vdW-DF-cx gives BaSrRu2O6 (space group Fm-3m) a computed band gap of 0.00 eV.
PBE+D3 predicts that Cu2CdSnO4 (space group C2/m) (-3.6% biaxial strain in the (100) plane) has a computed band gap of 0.00 eV.
PBEsol gives BaSrTi2O6 (space group Pm) (+2.25% uniaxial strain along [010], other dimensions held) (remark: doubtful: the cells may differ in a second way, such as a distortion that only some of them made, so their differences needn't come from the stated change) a computed band gap of 1.82 eV. Experimentally, Ba0.5Sr0.5TiO3 (alloy, Pm-3m) has an optical gap of 3.96 eV (film).
PBEsol predicts that YHfCo11 (space group Imm2) (+1.12% shear strain between [001] and [010]) has a computed band gap of 0.00 eV.
MS2 gives anti-CdI2-type Ti2O (space group P-3m1) a computed band gap of 0.00 eV.
HSEsol gives Ge3Si3N8 (space group Pm) a computed band gap of 4.59 eV.
r2SCAN predicts that SrLuCuS3 (space group Cmcm) (-1.5% biaxial strain in the (001) plane) has a computed band gap of 1.51 eV.
LAK gives GeSi3O8 (space group C2) (+1% biaxial strain in the (001) plane) a computed band gap of 5.48 eV.
GW (G0W0 from PBE) gives Al2O3 (space group R-3) a computed band gap of 8.58 eV. When Al2O3 (α, R-3c) is measured, the band gap is 8.7 eV (single crystal).
RPBE predicts that Ca2ZrTiO6 (space group P4/mmm) (at 9 GPa) has a computed band gap of 1.86 eV.
r2SCAN predicts that Ni2InBi (space group P4mm) (at 16 GPa) has a computed band gap of 0.00 eV.
PBE predicts that Pb2Ge5C (space group P3m1) (on the lattice of Sn2Ge5C) has a computed band gap of 0.00 eV.
PBE gives HfZrO4 (space group Pc) a computed band gap of 3.82 eV.
HSE06@PBE gives In2PI (space group P-6m2) a computed band gap of 1.09 eV.
HSE06 gives Sc2AlGa3P6 (space group Cm) (at 1.5 GPa) a computed band gap of 0.00 eV.
PBE0 predicts that In6P4SbAs (space group Cm) has a computed band gap of 1.57 eV.